Calculated properties

## Y in place of Hf paired with a vacancy of O at the head-to-tail 90° domain wall on (011) in polar orthorhombic (Pca21) HfO2, a twin that exchanges b and c, by the operation (a,c,b), charge +1, defect at (0.5, 0, 0.5) and (0.25, -0.25, 0.75) of the non-polar parent's cell, 3-fold O site, one defect per 74 Å² of wall, wall moving with oxygen staying in its cation tetrahedron
HSE06 on r2SCAN+rVV10 geometries results
remark: not checked against measurements
total barrier to moving the same area of domain wall with no defect present: 0.060 eV

## vacancy of oxygen at the 180-degree domain wall on (100) in polar orthorhombic (Pca21) HfO2, with the tetragonal pattern kept and the polar layers in register, charge 0, defect at (0.25, 0.25, 0.25) of the non-polar parent's cell, 4-fold O site, one defect per 51 Å² of wall, wall moving with oxygen staying in its cation tetrahedron
LDA on r2SCAN+rVV10 geometries results
remark: not checked against measurements; depends on the cell's width
total barrier to moving the same area of domain wall with no defect present: 0.316 eV